H_i close to the Si(001)–HfSiO₄ boundary, interface 2, lower Si (001) face/HfSiO₄, 7.9 Å on the Si side, 2 Si coordination for charge +1, 1 Si coordination for charge -1 by HSE06 (remark: one site in one model; a metastable level; this method missed its lab check) → thermodynamic charge-state transition energy (0/-1) measured from the valence band top of amorphous HfSiO₄ 3.98 eV, E_CBM(a-HfSiO₄) − ε(0/-1) 1.92 eV